- initially bare amorphous HfO₂, then with 2.5 HF per nm² added, recoil ejection of OH from the surface, individual trajectory after a 8.592 eV surface-normal kick toward the vacuum on OH as a whole, linked to the slab by 3 O–Hf bonds, its O located 1.76 Å below the uppermost atom, 1.19 nm² cell at 0 K: r²SCAN molecular dynamics (remark: a learned potential made the glass) force pulling the OH back (at 62.18 fs) 0.40 eV/Å, force pulling the OH back (at 76.51 fs) 0.28 eV/Å
- hydroxylated anatase TiO2(001), with 4.7 terminal OH per nm², recoil ejection of OH from the surface, single trajectory, recoil energy 5.724 eV, whole OH group kicked along the outward surface normal, 1 O–Ti bond to the surface, group's O atom 0.75 Å below the topmost atom, 1.28 nm² cell, 0 K: r²SCAN molecular dynamics force pulling the OH back (at 6.93 fs) 3.33 eV/Å, force pulling the OH back (at 15.15 fs) 2.86 eV/Å, force pulling the OH back (at 24.15 fs) 1.92 eV/Å, force pulling the OH back (at 37.65 fs) 1.16 eV/Å, force pulling the OH back (at 54.15 fs) 0.55 eV/Å